DFT results

| Compound | Symmetry | measured | Functional | Longitudinal sound speed in the polycrystalline material [km/s] | Transverse sound velocity vt of the polycrystalline aggregate [km/s] | θD^el [K] |
|---|---|---|---|---|---|---|
| MnFe2Ga3 | Cmmm | - | DFT (PBEsol) | 5.212 | 2.939 | 399.5 |
| Zr6NiInGa | P-6 | - | HSE12 | 5.386 | 3.048 | 367.2 |
| Zr3CuAu2Ga3Sn3 | P-1 | - | DFT (PBEsol) | 4.255 | 2.130 | 269.6 |
| rock-salt rubidium chloride | Fm-3m | longitudinal speed of sound = 3.07 km/s (rock salt, 298 K, Hill average from single-crystal stiffnesses, ultrasonic pulse), transverse speed of sound = 1.65 km/s (298 K), Debye temperature = 157 K (NaCl type, diffraction, from X-ray Debye-Waller factors) | DFT (LDA) | 3.364 | 1.779 | 185.4 |
| Ba2Ga3Si | P6/mmm | - | DFT (PBEsol) | 4.266 | 2.651 | 290.9 |
| Mg4Cu4As3P | I4mm | - | DFT (PBEsol) | 5.111 | 2.668 | 353.6 |
| PtTe2 | Pa-3 | - | DFT (r2SCAN) | 3.686 | 1.686 | 194.7 |
| HfRe | Pm-3m | - | SevenNet-0 (machine-learned potential) | 3.859 | 1.503 | 194.7 |
| LaYGaAl | F-43m | - | PET-OMAD-S (machine-learned potential) | 3.986 | 1.994 | 230.9 |
| Fe3TiSi2 | P-3m1 | - | DFT (PBEsol) | 8.191 | 4.779 | 713.3 |
| ZrTiO2 | P321 | - | DFT (PBEsol) | 7.942 | 4.525 | 665.0 |
| La2Zn3Hg3Si2 | C2 | - | DFT (PBEsol) | 4.012 | 2.281 | 276.6 |
| SnPb3O8 | Pm | - | DFT (PBEsol) | 4.244 | 2.185 | 310.2 |
| NiRhCu8 | P2/m | - | DFT (r2SCAN) | 5.271 | 2.599 | 383.7 |
| Ba2ZnGe | Fm-3m | - | SevenNet-0 (machine-learned potential) | 2.473 | 1.249 | 128.9 |
| RbNa2As | Fm-3m | - | PET-MAD-S 1.6 (machine-learned potential) | 3.404 | 1.808 | 201.9 |
| Ti2Ir2RhPt3 | Fmmm | - | DFT (PBEsol) | 5.517 | 3.167 | 431.4 |
| TaNb3W2Mo2 | I4mm | - | DFT (PBEsol) | 5.323 | 2.645 | 347.9 |
| TiHfTaGe6 | P2 | - | DFT (PBEsol) | 5.419 | 3.324 | 432.3 |
| B4P2AsSb | Amm2 | - | DFT (PBEsol) | 8.145 | 5.177 | 711.0 |
| Hf3MnO | Pm-3m | - | MACE-MPA-0 (machine-learned potential) | 4.379 | 2.332 | 300.4 |
| InAl2P2As | Cm | - | DFT (r2SCAN) | 6.075 | 3.429 | 400.2 |
| YScHf2Ag2 | P-1 | - | DFT (PBEsol) | 3.744 | 1.858 | 224.4 |
| Cd4MgZnSe5Te | Cm | - | DFT (PBEsol) | 3.665 | 1.722 | 190.5 |
| V6RhSi | Pm-3 | - | PET-OMAD-S (machine-learned potential) | 6.800 | 3.649 | 518.4 |
| Nb8Cu2AlIn | P422 | - | DFT (PBEsol) | 5.780 | 3.066 | 397.7 |
| V2NiPt2Pd | Pmm2 | - | DFT (PBEsol) | 5.421 | 2.844 | 399.1 |
| V8CrW3 | C2/m | - | DFT (r2SCAN) | 5.554 | 2.498 | 349.9 |
| CaMn2Sb2 | P21/m | - | DFT (PBEsol) | 3.951 | 2.242 | 269.8 |
| ZrSeTe | F-43m | - | DFT (PBEsol) | 3.135 | 1.732 | 189.5 |
| ZrCu4Al | F-43m | - | PET-MAD-S 1.6 (machine-learned potential) | 5.131 | 2.655 | 368.7 |
| Y2Rh4AlGa3 | Amm2 | - | DFT (PBEsol) | 4.884 | 2.346 | 303.5 |